crystal & symmetry & case & theory & result \\
\hline
ordered Ga$_{0.5}$Al$_{0.5}$Sb$_{0.25}$As$_{0.75}$ & R3m, no. 160 & (11$\bar{2}$0) in-plane biaxial strain of +4.5% & GGA-PBEsol & strain energy per atom 38.63 meV atom⁻¹; direction-averaged in-plane stress σ$_{ip}$ (positive for tension) 5.401 GPa \\
Ba2TiPbO6 & Fm-3m & -2.4% biaxial strain in the (001) plane & PET-OMat-S (machine-learned potential) & strain energy per atom 14.34 meV atom⁻¹; direction-averaged in-plane stress σ$_{ip}$ (positive for tension) -6.862 GPa \\
tetragonal SrHfO3 & I4/mcm & +1.5% uniaxial strain along [100] & PET-OMat-S (machine-learned potential) & strain energy per atom 2.069 meV atom⁻¹; uniaxial stress (tension positive) 3.155 GPa \\
BaSrZrTiO6 & F-43m & +2% biaxial strain in the (001) plane & rigid-ion Morse (force field) & strain energy per atom 9.087 meV atom⁻¹; direction-averaged in-plane stress σ$_{ip}$ (positive for tension) 5.200 GPa \\